Simulation summary

[HISS+SOC] La3SbBiAs (C2/c), at 1.5 GPa: electronic density of states near the Fermi level (within about 0.4 eV) = 0.115 states/eV per atom
[PBEsol] Al₂B₂GaN₅ (Imm2), external pressure of 8 GPa: mean atomic volume = 8.4 A^3/atom